r2SCAN run on LaZr2 (space group Cmcm) finished: plasma frequency = 2.62 eV, rms Fermi velocity = 3.46 ×10⁵ m/s, resistivity times mean free path = 27.2 ×10⁻¹⁶ Ω m², lowest plasma frequency = 1.48 eV, highest plasma frequency = 3.32 eV, resistivity times mean free path along best axis = 17.4 ×10⁻¹⁶ Ω m²